Within DFT-PBEsol, Ta2W5 (I4/mmm) is found to have a frequency of the lowest Γ-point optical mode (negative values denote imaginary frequencies) of 74.35 1/cm.

Pt₂AuMg₃ (P4/mmm, #123) (under an applied pressure of 3 GPa) was studied in DFT-r2SCAN, where its frequency of the lowest Γ-point optical mode (negative values denote imaginary frequencies) equals 65.08 1/cm.

Heusler NbRu₂Al (+1.6% strain applied along the [001] axis) was studied in DFT-r2SCAN, where its frequency of the lowest Γ-point optical mode (negative values denote imaginary frequencies) equals 198.6 1/cm.

Within DFT-HSE06, ScIrRhGa (F-43m, #216) (constrained to the ScIrCoGa lattice) is found to have a frequency of the lowest Γ-point optical mode (negative values denote imaginary frequencies) of 190.5 1/cm.

Within PET-MAD-S 1.6 (machine-learned potential), RuRh₃ (I4/mmm, #139) is found to have a frequency of the lowest Γ-point optical mode (negative values denote imaginary frequencies) of 164.2 1/cm.

Within DFT-PBEsol, CaAg₃Ga₂ (Cmmm, #65) (ε_biax = +2% in the (001) plane, all other strains zero) is found to have a frequency of the lowest Γ-point optical mode (negative values denote imaginary frequencies) of 49.34 1/cm.

Within MACE-MPA-0 (machine-learned potential), Mg₄InGaNb₂N₈ (Pm, #6) is found to have a frequency of the lowest Γ-point optical mode (negative values denote imaginary frequencies) of 98.18 1/cm.

Within DFT-r2SCAN, GaAlB3N5 (R3m) (+1.5% biaxial strain in the (0001) plane, other dimensions held) is found to have a frequency of the lowest Γ-point optical mode (negative values denote imaginary frequencies) of 133.1 1/cm, an orientationally averaged electronic relative permittivity εr,∞ of 4.840, a n_avg (long-wavelength limit, mean over directions) of 2.200 and an optical anisotropy Δn (ne − no) of -0.029.

HfTiPd₂W₂ (Imm2, #44) (+0.75% strain applied along the [010] axis) was studied in DFT-PBEsol, where its frequency of the lowest Γ-point optical mode (negative values denote imaginary frequencies) equals -35.80 1/cm.

Within DFT-HSE06, rutile SnO₂ (P4₂/mnm, #136) (uniaxially strained by +1.6% along [110], zero transverse strain) is found to have a frequency of the lowest Γ-point optical mode (negative values denote imaginary frequencies) of 138.9 1/cm.

Within rVV10, Ta₂CSe₂ (R-3m, #166) is found to have a frequency of the lowest Γ-point optical mode (negative values denote imaginary frequencies) of 96.18 1/cm.

ordered ScAl₀.₅In₀.₅ (Fm-3m, #225) (constrained to the Sc₂ZnIn lattice) was studied in AM05, where its frequency of the lowest Γ-point optical mode (negative values denote imaginary frequencies) equals 179.3 1/cm.

perovskite-type RbTaO₃ was studied in DFT-r2SCAN (remark: doubtful: two programs disagree under PBEsol), where its frequency of the lowest Γ-point optical mode (negative values denote imaginary frequencies) equals -135.3 1/cm.

MgYAuGa (F-43m) was studied in DFT-r2SCAN, where its frequency of the lowest Γ-point optical mode (negative values denote imaginary frequencies) equals 83.20 1/cm.

ordered ZnSe₀.₁₂₅Te₀.₈₇₅ (P3m1, #156) was studied in DFT-r2SCAN, where its frequency of the lowest Γ-point optical mode (negative values denote imaginary frequencies) equals 21.35 1/cm.

MgCd₂HgSe₄ (I-42m, #121) (ε_biax = -2.4% in the (001) plane) was studied in DFT-PBEsol, where its frequency of the lowest Γ-point optical mode (negative values denote imaginary frequencies) equals 30.94 1/cm.